Computed values

HSE06 predicts that the (100) face of BaAgCuSb2 (P4/nmm) (thickness t = 4.7 Å) has an electron work function of 3.74 eV.

GGA-PBEsol gives SnPb4HgSe6 (C2) an E_form of -0.43 eV/atom.